DFT results

According to r2SCAN, Hf2CoNi6 (C2/m, no. 12) has a field gradient Vzz (Hf) of 9.06 ×10²¹ V/m², a field gradient's asymmetry (Hf) of 0.16, a quadrupole coupling size (Hf) of 739 MHz, a highest NQR line (Hf) of 158 MHz, a field gradient Vzz (Co) of -0.37 ×10²¹ V/m² and a field gradient's asymmetry (Co) of 0.62. At the r2SCAN level, dimagnesium silicide (P4/nmm, no. 129) shows a mean Bader charge (Mg) of 1.53 e and a mean Bader charge (Si) of -3.07 e. At the r2SCAN level, sodium metaniobate (Pmn21, no. 31) shows an energy above hull of 0.0 meV/atom, a cohesive energy of 5.94 eV/atom and a density of 4.60 g/cm³. Experiment gives NaNbO3 (orthorhombic, Pbcm) a density of 4.55 g/cm³. According to r2SCAN, La3RuZn (P-1) has an elastic constant (C45) of -0.2 GPa, an elastic constant (C46) of 0.9 GPa and an elastic constant (C56) of -0.5 GPa.